CsSn$_4$Bi$_3$ [P4/mmm] by LDA → enthalpy of formation -0.1 eV/atom
Mg$_3$BeSe$_4$ [P$\bar{4}$3m] by LDA → longitudinal acoustic velocity (polycrystalline average) 4.883 km/s, transverse acoustic velocity v$_T$ in polycrystalline form 2.413 km/s, Debye temperature (elastic) 283.8 K
PtGe$_2$ [Fm$\bar{3}$m] by r2SCAN (remark: without LO-TO splitting) → highest-frequency Γ mode without LO–TO splitting 169 cm-1
Sr$_2$CaSSe$_2$ [C2/c] by PBEsol → longitudinal acoustic velocity (polycrystalline average) 4.742 km/s, transverse acoustic velocity v$_T$ in polycrystalline form 2.797 km/s, Debye temperature (elastic) 306.8 K